First-principles data

We ran DFT (LDA) on ordered In0.75Ga0.25N (space group #6) ([001]–[010] shear strain: +3%) and found that its energy relative to the unstrained structure is 2.566 meV per atom and its stress in shear is 1.921 GPa.
When cubic spinel In2ZnO4 (+0.5% isotropic strain within the (001) plane) is calculated with DFT-PBE, the energy relative to the unstrained structure is 0.318 meV per atom and the avg. in-plane stress (+ = tension) is 0.919 GPa.
We ran PET-OMAD-S (machine-learned potential) on ordered Mg0.5Zn0.5O (space group #156) (+2.4% isotropic strain within the (0001) plane) and found that its energy relative to the unstrained structure is 7.668 meV per atom and its avg. in-plane stress (+ = tension) is 4.013 GPa.
We ran PET-OMAD-S (machine-learned potential) on HfTi2CN2 (space group #44) (+0.5% [100] uniaxial strain) and found that its energy relative to the unstrained structure is 0.330 meV per atom and its σ_uniaxial (tensile > 0) is 2.061 GPa.